* CaAgSb (space group P63mc): r²SCAN density 5.97 g/cc, energy above the convex hull of competing phases -72 meV/atom, cohesive energy 3.30 eV/atom
* RaHI (space group P4/nmm): r²SCAN+rVV10 density 6.36 g/cc, energy above the convex hull of competing phases -52 meV/atom, cohesive energy 3.22 eV/atom
* PmErIn2 (space group Fm-3m): r²SCAN (remark: 4f moments left out) magnetic moment 0.00 Bohr magnetons per atom
* LiTlI (space group P4/nmm), wavelength: 633, thickness: 10: r²SCAN CIELAB b* 1, C* 18, solar absorptance αs (flat surface) 51 %, daylight transmittance at a film thickness of 10 nm 52 %, spectral bandwidth of optical hyperbolicity 0.45 eV, difference in %R between polarizations (λ = 633 nm) 26 points
* YbMgGa (space group P-62m): r²SCAN E_form -0.46 eV/atom
* Pd2ICl3 (space group P1): r²SCAN+rVV10 E_form -0.58 eV/atom
* Cs2IBrF2 (space group I4mm): r²SCAN calculated band gap 2.40 eV
* cesium hafnium chloride (space group P-3m1), temperature: 300: Boltzmann equation in PET-MAD, on a structure that the potential relaxed and DFT didn't MLIP-BTE fraction of phonon thermal conductivity arising from intermode tunneling at 300 K 21 %, fraction of the scattering of heat-carrying phonons arising from four-phonon (4ph) processes at 300 K in a Boltzmann transport calculation with a machine learning interatomic potential (MLIP) 22 %, MFP below which phonons contribute 50% of κ_lat at 300 K (ML potential, BTE) 5.2 nm